Calculated properties

When YSc5WO12 (space group P1, #1) (+2% (001) biaxial strain) is calculated with PET-OMAD-S (machine-learned potential), the E(ε) − E(0) is 7.707 meV/atom and the avg. in-plane stress (+ = tension) is 5.116 GPa. We ran GGA-PBEsol on GaS (space group Pnnm) (+2% uniaxial strain along [100], other dimensions held) and found that its E(ε) − E(0) is 0.558 meV/atom and its longitudinal stress in uniaxial tension (+) or compression (−) is 0.412 GPa. When NaHS (sodium sulfhydrate) (space group I4/m, #87) (-2.4% (001) biaxial strain) is calculated with GGA-PBEsol, the E(ε) − E(0) is 3.548 meV/atom and the avg. in-plane stress (+ = tension) is -1.528 GPa. When tetragonal PbTiO3 (space group P4mm) (+1% biaxial strain in the (100) plane) is calculated with GGA-PBEsol, the E(ε) − E(0) is 1.128 meV/atom and the avg. in-plane stress (+ = tension) is 1.385 GPa. When LiC2O2 (space group C2/m, #12) (-1% (010) biaxial strain) is calculated with mBEEF, the E(ε) − E(0) is 0.990 meV/atom and the avg. in-plane stress (+ = tension) is -1.058 GPa. When LaCu2InO4 (space group P-3m1, #164) (+1.5% (0001) biaxial strain) is calculated with SevenNet-0 (machine-learned potential), the E(ε) − E(0) is 3.076 meV/atom and the avg. in-plane stress (+ = tension) is 1.962 GPa. When Mg3HgS4 (space group P-43m, #215) (uniaxial strain ∥ [001]: -0.75%) is calculated with PET-OMAD-S (machine-learned potential), the E(ε) − E(0) is 0.097 meV/atom and the longitudinal stress in uniaxial tension (+) or compression (−) is -0.186 GPa. We ran r2SCAN meta-GGA on Cd4Hg2STe5 (space group P3m1) (+2% biaxial strain in the (0001) plane) and found that its E(ε) − E(0) is 5.585 meV/atom and its avg. in-plane stress (+ = tension) is 1.346 GPa. When LiInSSe (space group I212121, #24) (uniaxial strain ∥ [100]: -3%) is calculated with PET-MAD-S 1.6 (machine-learned potential), the E(ε) − E(0) is 1.680 meV/atom and the longitudinal stress in uniaxial tension (+) or compression (−) is -0.711 GPa. When SrBeSbH (space group P3m1) (-3% uniaxial strain along [0001]) is calculated with SOGGA11, the E(ε) − E(0) is 3.887 meV/atom and the longitudinal stress in uniaxial tension (+) or compression (−) is -1.970 GPa. When Zr2N2Se (space group P63/mmc, #194) (-1% (0001) biaxial strain) is calculated with r2SCAN meta-GGA, the E(ε) − E(0) is 3.225 meV/atom and the avg. in-plane stress (+ = tension) is -3.455 GPa. We ran r2SCAN meta-GGA on Pb6CdSe7 (space group I4/mmm) (+0.5% biaxial strain in the (110) plane) and found that its E(ε) − E(0) is 0.557 meV/atom and its avg. in-plane stress (+ = tension) is 0.609 GPa.